Calculated properties

Crystal  Symmetry  Theory  Result
Y5Mg13Cu5  Cmcm, no. 63  r2SCAN  mean Bader basin volume (Y) 19.0 Å³; mean Bader basin volume (Mg) 16.0 Å³; mean Bader basin volume (Cu) 39.8 Å³
ZrPd8In2  C2/m  r2SCAN  mean Bader basin volume (Zr) 12.5 Å³; mean Bader basin volume (Pd) 16.9 Å³; mean Bader basin volume (In) 15.3 Å³
Ti5NiSb3  P6_3/mcm, no. 193  r2SCAN  mean Bader basin volume (Ti) 11.5 Å³; mean Bader basin volume (Ni) 16.7 Å³; mean Bader basin volume (Sb) 27.2 Å³
Rb3Pr2PmO6  C2/m, no. 12  r2SCAN  mean Bader basin volume (Rb) 24.6 Å³; mean Bader basin volume (Pr) 18.1 Å³; mean Bader basin volume (Pm) 16.8 Å³; mean Bader basin volume (O) 17.0 Å³
FrPd2O3  R-3m, no. 166  r2SCAN  mean Bader basin volume (Fr) 36.5 Å³; mean Bader basin volume (Pd) 17.7 Å³; mean Bader basin volume (O) 12.4 Å³
Cs2AgICl4  Imma, no. 74  r2SCAN+rVV10  mean Bader basin volume (Cs) 39.5 Å³; mean Bader basin volume (Ag) 29.0 Å³; mean Bader basin volume (I) 44.3 Å³; mean Bader basin volume (Cl) 35.0 Å³
AgAsO2  C2  r2SCAN  mean Bader basin volume (Ag) 22.3 Å³; mean Bader basin volume (As) 14.0 Å³; mean Bader basin volume (O) 14.8 Å³
C20H34N4O8Pd  P-1, no. 2  r2SCAN+rVV10  mean Bader basin volume (N) 8.7 Å³; mean Bader basin volume (H) 6.3 Å³; mean Bader basin volume (Pd) 16.6 Å³; mean Bader basin volume (C) 7.7 Å³; mean Bader basin volume (O) 15.4 Å³